Computed values

Al5GaN6 (space group P3m1) by LDA -> formation energy -1.5 eV per atom
Ga2SbAs3 (space group Imm2, #44) by GGA-PBE -> formation energy -0.1 eV per atom
ScNbSe4 (space group P-6m2, #187) by PBE+D3(BJ) -> formation energy -0.9 eV per atom
HfZrSnO6 (space group P3m1, #156) by r2SCAN+rVV10 (remark: doubtful: it includes the strain energy of another functional's geometry) -> formation energy -3.2 eV per atom
FePtSi (space group Fdd2) by GGA-PBE -> formation energy -0.2 eV per atom
Na4I3Cl (space group Pm-3m, #221) by PBE+D3 (remark: doubtful: it includes the strain energy of another functional's geometry) -> formation energy -1.6 eV per atom
Ga2AlSb3 (space group Cm, #8) by RPBE (remark: doubtful: it includes the strain energy of another functional's geometry) -> formation energy -0.2 eV per atom
MgVPBr (space group P4/mmm) by GGA-PBEsol (remark: doubtful: it includes the strain energy of another functional's geometry) -> formation energy -0.3 eV per atom
H2O (space group Cmc21) by LDA -> formation energy -1.4 eV per atom; vs observed: H2O (ice, P63/mmc): formation enthalpy -292.72 kJ/mol, or -1.0113 eV/atom (298 K)
Ca3BN2Br3 (space group R32, #155) by GGA-PBEsol -> formation energy -1.7 eV per atom
Sr2HfTiN4 (space group C2/m, #12) by revPBE -> formation energy -1.4 eV per atom
In2GaAlSe6 (space group P-6m2) by PBE+D3 (remark: doubtful: it includes the strain energy of another functional's geometry) -> formation energy -0.5 eV per atom